When $\mathrm{B_{C}}$ (4-fold site) in rhombohedral Al$_{4}$C$_{3}$ (doped at 1 in 12, biaxially strained by -1.5% in the (0001) plane) is calculated with DFT (PBEsol), the lattice constant a is 3.289 Å, the lattice constant c is 25.40 Å, the mean distance from the doped site to its 4 nearest neighbours is 1.995 Å and the change in volume per atom is 1.222 %.

When the (010) surface of CuAl3 (space group C2/m) (9.8 Å film) is calculated with DFT (r2SCAN) (remark: doubtful), the density of states within about 0.2 eV of the Fermi level is 0.284 states/eV per atom.

We ran PBE+D3(BJ) on a neutral S vacancy (site 4 of 4) in WMo3S8 (space group Pmm2) (24-atom cell, from the pure elements) and found that its formation energy is 3.3 eV.

When neutral $\mathrm{Ta_{Si}}$ (next to 4 Mo, 5 Si and 1 Ta) in TaWMo$_{2}$Si$_{8}$ (space group Pmmm) (periodic cell with 24 atoms) is calculated with DFT (r2SCAN), the mean outward shift of the defect site's first shell of neighbours is 0.042 Å and the largest shift of a host atom is 0.050 Å.

Experimentally, bulk CoFe (phase not stated) has a band gap of 0 eV (metallic, no gap). When a B2 CoFe(110) slab (t$_{film}$ = 4.0 Å) is calculated with DFT (LDA), the calculated band gap is 0.0 eV.

We ran DFT (PBE) on an In(001) slab (space group Cmce) (t$_{film}$ = 10.1 Å) (remark: doubtful) and found that its density of states within about 0.2 eV of the Fermi level is 0.471 states/eV per atom.

We ran MACE-MPA-0 (machine-learned potential) on RuNbO$_{4}$ (space group Cmmm) and found that its volume is 12 Å³/atom.

We ran DFT (PBE) on an ordered Cd$_{0.5}$Zn$_{0.5}$S(11-20) slab (space group R3m) (t$_{film}$ = 5.9 Å) and found that its ionization energy is 5.9 eV.